First-principles data

cubic perovskite CsCaF3 in Pm-3m by r²SCAN (remark: without LO-TO splitting) -> highest Γ-point phonon frequency 369 cm^-1
Mg₂BaSi₂ in I4/mmm by r²SCAN -> ρ(300 K) 65.0 μΩ·cm
Y₂SiO₅ in Pnma, valence-band holes by HSE06 with spin–orbit coupling -> thermoelectric power at 300 K and a carrier density of 1e+18 cm⁻³ 752 μV/K, thermoelectric power at 300 K and a carrier density of 1e+19 cm⁻³ 554 μV/K, thermoelectric power at 300 K and a carrier density of 1e+20 cm⁻³ 356 μV/K, thermoelectric power at 300 K and a carrier density of 1e+21 cm⁻³ 164 μV/K
Zr₂N₂Se in P6₃/mmc by r²SCAN -> averaged Zr self-IFC 275 N/m, averaged N self-IFC 235 N/m, averaged Se self-IFC 127 N/m
ZnCaGe in P6̄m2 by r²SCAN with spin–orbit coupling (remark: The undoped crystal's own electrons and holes change the coefficient by 10 μV/K or more up to 10²¹ per cm³ at 300 K, up to 10²¹ at 600 K and up to 10²¹ at 900 K, and the second set's often at heavier doping and lower temperature too. Those values, of which some even have their sign reversed, hang on the overlap, and on giving electrons and holes the same relaxation time. r2SCAN can close a real gap. HSE06 gives these bands no gap) -> intrinsic charge-carrier density (ni, 300 K) 8.1e+20 per cm³, intrinsic charge-carrier density (ni, 600 K) 8.6e+20 per cm³, intrinsic charge-carrier density (ni, 900 K) 9.4e+20 per cm³
RhLa₃O₆ in R3̄ by r²SCAN -> centre of the most intense infrared absorption band 339 cm^-1, band strength A of the most intense IR absorption 2097 km/mol, summed IR intensity ΣI_IR 8430 km/mol, highest LO frequency of the IR-active modes 576 cm^-1
MoNd₂O₆ in I4₁/acd by r²SCAN (remark: without LO-TO splitting) -> highest Γ-point phonon frequency 917 cm^-1
SnBi₂CaO₈ in Cmmm, evaluated at temperature T = 600 K by r²SCAN -> cubic anharmonic force as a percentage of the harmonic force at classical thermal displacements 22, percentage share of four-phonon interactions in the scattering of heat-conducting phonons 15, off-diagonal contribution to lattice thermal conductivity in percent 8